DFT results

- Cu7 Zn1 (space group P2/m): GFN1-xTB (tight binding) bulk modulus 52 GPa
- Hf1 Pt1 S2 Te2 (space group Pm), (001) biaxial strain, ε = +2%: DFT-PBE (remark: doubtful: the gap is so narrow that the bands may be crossed or inverted) calculated smallest direct gap 0.281 eV
- Ag1 Au1 Bi1 Pd1 (space group R-3m), P = 5 GPa: DFT-PBE density of states within about 0.2 eV of the Fermi level 0.298 states/eV per atom
- Al1 As3 Ga2 (space group P-4m2): r2SCAN0 calculated band gap 2.60 eV
- Hf3 N4 Ti1 (space group Pm-3m), +0.5% strain applied along the [111] axis: DFT-r2SCAN volume 11.1 Å³/atom
- MnFeSSe, sheet: DFT-PBEsol (remark: doubtful) lattice constant a 3.542 Å, lattice constant b 3.753 Å, mean distance to the nearest neighbour 2.231 Å, height between the outermost atoms 2.698 Å, shortest distance from S to its first shell of neighbours 2.185 Å, longest distance from S to its first shell of neighbours 2.205 Å
- Co2PSb (space group P-6m2): PET-OMat-S (machine-learned potential) elastic constant C44 59.17 GPa, Poisson's ratio (Hill average) 0.354, longitudinal speed of sound in a polycrystal 5.311 km/s, transverse speed of sound in a polycrystal 2.527 km/s, elastic Debye temperature 346.9 K
- antiperovskite La3AlC: DFT-PBEsol density of states within about 0.2 eV of the Fermi level 0.798 states/eV per atom, shear modulus (Hill average) 34.69 GPa, Young's modulus (Hill average) 87.19 GPa, elastic constant C11 108.5 GPa, elastic constant C12 35.28 GPa, elastic constant C44 33.45 GPa
- Al1 In1 Sb2 (space group R3m), P = 2 GPa: MACE-MPA-0 (machine-learned potential) volume 31.6 Å³/atom
- S1 Se1 Sn2, freestanding sheet: AM05 mean in-plane Young's modulus of the sheet 31.91 N/m
- Ni5 Y1 (space group P6/mmm): DFT-r2SCAN density of states within about 0.2 eV of the Fermi level 0.725 states/eV per atom, spin polarisation near the Fermi level -51.33 %, largest spin moment on one atom 0.432 μB
- K1 Nb2 O6 Sc1 (space group Amm2): SevenNet-0 (machine-learned potential) lowest optical phonon at the zone centre (negative if imaginary) -30.38 cm⁻¹
- Co6TaGeSi (space group P-6), spins alternating (0001) planes: DFT-PBEsol density 10.28 g/cm³, mean distance to the nearest neighbour 2.379 Å
- nickelskutterudite (NiAs3): DFT-r2SCAN density of states within about 0.4 eV of the Fermi level 0.465 states/eV per atom
- C5 Nb1 Ta3 Ti1 (space group R3m), -1% strain applied along the [0001] axis: DFT-PBEsol density of states within about 0.2 eV of the Fermi level 0.290 states/eV per atom, energy relative to the unstrained cell 1.600 meV/atom, uniaxial stress, positive in tension -4.664 GPa
- Cd2 Na6 Zn1 (space group C2/m): DFT (LDA) density of states within about 0.2 eV of the Fermi level 0.463 states/eV per atom